With r²SCAN+D3(BJ), we obtain for monoclinic Ga4TeSe3 (No. 8) a formation energy from the elements of -0.60 eV/atom. With DFT-r2SCAN, we obtain for cubic SrAlO3 (No. 221) a D(E) averaged from about 0.2 eV below to about 0.2 eV above EF of 0.750 states/eV per atom.